Simulation summary

With r2SCAN, we obtain for the asymmetric 45.0° grain boundary (4 -4 1)/(-1 -14 10) (Σ99) in L12 Al3Sc an excess volume per area of 0.50 Å, a shortest Al-Al distance of 2.51 Å, a shortest Al-Sc distance of 2.73 Å and a shortest Sc-Sc distance of 3.05 Å.

Calculations on the electron-induced heterolytic cleavage AgCl(CO) → Ag(CO)⁺ + Cl⁻ in the gas phase with r2SCAN-D4//ωB97X-D3(BJ) (remark: not checked against measurements) yield a thermochemical threshold energy at 0 K of 7.53 eV.

With ωB97M-V//ωB97X-D3(BJ), we obtain for gaseous Ru(allyl)(cod) (name: (allyl)(1,5-cyclooctadiene)ruthenium) a Ru 4d share of the orbital emptied by vertical ionization of 84 %, a C 2p share of the orbital emptied by vertical ionization of 10 % and a root-mean-square radius of the orbital emptied by vertical ionization of 1.4 Å.

Calculations on an O atom (in CH4InO; bonded to H and In, and to Zn of the surface) of the adsorbed product of the step O-InMe2* + H2O → O-InMe(OH)* + CH4 (earlier: InMe3 binds at O-H and loses Me as CH4) on hydroxyl-terminated wurtzite ZnO(0001) with bridging OH at a surface density of 5.6 nm⁻² (coverage 0.92 × 10¹⁴ cm⁻²) with r2SCAN ΔSCF on r2SCAN+rVV10 geometries (remark: its lab check passed, but had no case like this; the slab has an unscreened polarization field; the slab's own field lowers the top's lines by roughly 0.2 eV against the substrate's; the product may have lower forms) yield a core-level O 1s binding energy (from the vacuum level of the adsorbate-free surface, calibrated to one measured line) of 534.72 eV, a core-level O 1s binding-energy shift (relative to the substrate's own line) of 1.45 eV and an initial-state part of the O 1s shift (relative to the substrate's own line) of 0.41 eV.

With PBEsol on rescaled r2SCAN geometries, we obtain for a free-standing 0.66 nm thick (100) film of CoSi in P213 (12 atomic layers, both faces Co/Si-terminated and cut 0.87 Å above the next Co/Si layer, with 5.2 H atoms/nm² adsorbed in an ordered layer on the top face) a density of states at the Fermi level (per atom of the conductor) of 0.841 states/(eV atom).

With r2SCAN, we obtain for hydrogen interstitial defect in amorphous In-Ga-Zn oxide of metal composition In:Ga:Zn = 4:2:3 (In–H–In bridge in charge state -1, bonds of 1.83 and 2.14 Å, min. H···O separation 2.48 Å) (remark: a learned potential made the glass; this method's wavenumbers just missed their lab check) a highest harmonic wavenumber of H of 1517 cm-1 and a Bader charge of H of -0.46 e.

With rev-vdW-DF2, we obtain for CH2CHCH on the Si-terminated (111) surface of C54-phase TiSi2 a shortest bond from adsorbate C to surface Si of 1.84 Å, a shortest bond from adsorbate C to surface Ti of 2.37 Å, a longest C-H bond length within the adsorbate of 1.10 Å and a longest C-C bond length within the adsorbate of 1.47 Å.

With HSE06//r2SCAN+rVV10, we obtain for a structurally rearranged OH-functionalized amorphous SiO2 surface following OH-to-Cl ligand exchange at 0.7 nm⁻² (in-plane supercell area: 1.45 nm2) (remark: one patch of a glass that a learned potential made) a shift of the vacuum level from the unmodified surface (against the potential deep in the slab) of 0.11 eV.

Calculations on the aqueous cleavage of the Si-O bond of SiF3-OPO(OH)2 (a cluster model of phosphosilicate glass) by F⁻ (1 M etchant, 3 more waters treated explicitly, associative channel) with r2SCAN-D4/SMD//B3LYP-D4 (remark: this method missed its lab check) yield a Gibbs energy of the fourth transition state relative to the separated reactants (Si-O breaks and 2 H transfers, 25 °C) of -67.9 kJ/mol and a Gibbs energy of the product complex relative to the separated reactants (25 °C) of -90.3 kJ/mol.

Calculations on an O atom (neighbours Zn at 1.93 Å (which has 4 O), Zn at 1.96 Å (2 O), Zn at 1.97 Å (5 O), In at 2.12 Å (5 O); 3.06 Å from the defect) at an O vacancy (charge 0; the missing O was bonded to 1 In and 3 Zn; nearest metals Zn at 1.4 Å, Zn at 1.8 Å, Zn at 1.9 Å, In at 2.3 Å and Zn at 3.0 Å) in amorphous In-Zn oxide (In:Zn = 1:1) with r2SCAN ΔSCF (remark: not checked against measurements; a learned potential made the glass) yield a core-level O 1s binding-energy shift (relative to its element's mean in the defect-free film) of 0.22 eV.

With r2SCAN, we obtain for an O atom (bonded to 1 In, 1 Ga and 1 Zn; 2.93 Å from the defect) at an O vacancy holding two H (charge +2; as one H on metal and a hydroxyl; the missing O was bonded to 1 In, 2 Ga and 1 Zn; nearest metals Ga at 1.7 Å, Ga at 2.2 Å, In at 2.4 Å, Zn at 2.5 Å and Zn at 3.6 Å) in non-crystalline In–Ga–Zn oxide with [In]:[Ga]:[Zn] = 1:2:1 (remark: not checked against measurements; a learned potential made the glass; without the cell's charged background, about 0.2 eV higher per unit of positive charge; with the core hole its sign may differ) an initial-state O 1s binding-energy shift (relative to its element's mean in the defect-free film) of -0.48 eV and an initial-state O 1s binding-energy shift (relative to the same atom without the defect) of 0.00 eV.

With HSE06, we obtain for ruthenium in an interstitial position in GaN (gallium mononitride) (lowest-energy structure taken separately for each charge) (remark: not checked against measurements) a lowest principal value of the elastic dipole (positive if it expands the crystal) (charge +2, Fermi level at the valence band top) of 7.9 eV, a middle principal value of the elastic dipole (positive if it expands the crystal) (charge +2, Fermi level at the valence band top) of 20.7 eV and a highest principal value of the elastic dipole (positive if it expands the crystal) (charge +2, Fermi level at the valence band top) of 20.7 eV.

With r2SCAN+rVV10, we obtain for an O atom (bonded to C and Si, and to Cu of the surface; one of 2 alike) of intact adsorbed Si(nPr)(OMe)3 on clean Cu(111) surface (coverage 0.67 × 10¹⁴ cm⁻²) a bond length O-C of 1.44 Å, a bond length O-Si of 1.66 Å, a bond length O-Cu (to the surface) of 2.24 Å and a height above the adsorbate-free surface's top heavy atom of 2.3 Å.

Calculations on a monoclinic HfO2(001) surface, aminated to give 3.8 bridging NH2 and 3.8 bridging OH per nm², onto which 1.9 HCl per nm² have been adsorbed (in-plane supercell area: 1.05 nm2) with r2SCAN+rVV10 (remark: a rebuilt layer, which a real surface needn't reach; the starting surface has a lower form) yield a mean Bader charge before the modification (surface N bonded to 1 H of the added atoms) of -1.33 e, a mean Bader charge after the modification (surface N bonded to 1 H of the added atoms) of -1.19 e, a mean length of the intact back bonds to Hf before the modification (surface N bonded to 1 H of the added atoms) of 2.200 Å and a mean length of the intact back bonds to Hf after the modification (surface N bonded to 1 H of the added atoms) of 2.341 Å.

Calculations on HCOOH adsorbed on bare RuAl(110) (coverage 1.00 per nm², intact) with rev-vdW-DF2 (remark: the same calculation in r2SCAN+rVV10 missed its lab check; at best metastable, as a reacted form is lower in r2SCAN+rVV10) yield an adsorption energy (negative if bound) of -0.87 eV.

With r2SCAN+rVV10, we obtain for a top Zr atom (originally bonded to 6 F) carrying 2 Cl (the surface has 2 F fewer) on (-111)-oriented β-ZrF4 surface (in-plane supercell area: 1.80 nm2) a Bader charge of the Zr atom of 2.73 e, a total Bader charge of the ligands of -1.19 e, an outward displacement of the Zr atom of 0.11 Å, a length of the Zr atom's shortest bond to the surface of 2.06 Å and a number of the Zr atom's remaining bonds to the surface of 4.

Calculations on a supported Sb_5 cluster on bare TiN(100) (most stable structure located, not reacted with the substrate) with r2SCAN+rVV10 (remark: this method missed its lab check) yield a binding energy per atom against isolated adatoms (positive if bound) of 0.19 eV, an energy to detach one atom as an isolated adatom of -0.06 eV, a binding energy per atom against free atoms (positive if bound) of 2.87 eV and an energy to split into adsorbed clusters of 3 and 2 atoms of 0.80 eV.

Calculations on the gas-phase reaction TiF4 + SiH4 → TiHF3 + SiH3F with PBE0-D3(BJ) (remark: not checked against measurements) yield a reaction enthalpy at 298 K of 82.8 kJ/mol and a reaction entropy at 298 K and 1 bar of 27 J/(mol K).

Calculations on rhodium in an interstitial position in Si (elemental silicon) (charge -1, atom: Si with 4 Si at 2.31 to 2.41 Å and 1 Rh at 2.37 Å, 2.4 Å from the defect) with HSE06 ΔSCF on r2SCAN geometries (remark: such values missed their lab check; one k-point can split like atoms by about 0.3 eV; the frozen core may make Si's shifts 10 to 20% too large) yield a core-level Si 2p binding-energy shift (relative to the perfect crystal) of -0.48 eV.

Calculations on an O atom (bonded to C, and to Mo of the surface) of intact adsorbed CoCp(CO)2 on Mo(110), with half a layer of O in threefold hollows (2×1) (coverage 0.89 per nm²) with r2SCAN+rVV10 yield a bond length O-C of 1.24 Å, a bond length O-Mo (to the surface) of 2.20 Å and a height above the adsorbate-free surface's top heavy atom of 1.0 Å.

With HSE06 on r2SCAN geometries, we obtain for an In atom (bonded to 5 O; to 6 O without the defect; 3.47 Å from the defect) at an O vacancy holding one H (charge +1; as H on metal; the missing O was bonded to 3 In and 1 Zn; nearest metals Zn at 1.9 Å, In at 2.2 Å, In at 2.3 Å, In at 2.7 Å and Zn at 3.6 Å) in amorphous In-Ga-Zn oxide (In:Ga:Zn = 1:1:2) (remark: such values missed their lab check, which had only other elements; a learned potential made the glass; includes a lasting rearrangement of the glass) a quadrupole coupling C_Q of ¹¹⁵In of -346 MHz.

With scalar-relativistic Hartree-Fock, we obtain for the phosphorus–platinum neutral-atom pair in isolation (lowest-lying state found, central collision (b = 0), energy in the centre-of-mass frame) (remark: not checked against measurements; lacks spin-orbit coupling, which matters here) a distance of closest approach (at 1 eV) of 1.795 Å, a distance of closest approach (at 3 eV) of 1.681 Å, a distance of closest approach (at 10 eV) of 1.504 Å, a distance of closest approach (at 30 eV) of 1.299 Å and a distance of closest approach (at 100 eV) of 1.049 Å.

With r2SCAN, we obtain for an O atom (bonded to 1 Ga and 3 Zn; 3.45 Å from the defect) at interstitial H (charge +1; as a hydroxyl; nearest metals Ga at 2.5 Å, Zn at 2.5 Å, Zn at 2.5 Å, Zn at 2.6 Å and Ga at 3.0 Å) in amorphous-phase InGaZnO4 (remark: not checked against measurements; a learned potential made the glass; without the cell's charged background, about 0.2 eV higher per unit of positive charge; with the core hole its sign may differ) an initial-state O 1s binding-energy shift (relative to its element's mean in the defect-free film) of 0.20 eV and an initial-state O 1s binding-energy shift (relative to the same atom without the defect) of 0.14 eV.

Calculations on the H-O interstitial pair in CuAl2 (copper dialuminide) in I4/mcm (θ-phase supercell with 96 sites, d(H–O) = 4.39 Å, no host neighbors in common, H–Al CN = 2, O–Al CN = 4) with r2SCAN yield a change in the relaxation volume on pairing of 0.2 Å³, a largest displacement of a host atom of 0.30 Å, a Bader charge of H of -0.90 e, a shortest H-Al distance of 1.64 Å, a Bader charge of O of -1.83 e and a shortest O-Al distance of 1.91 Å.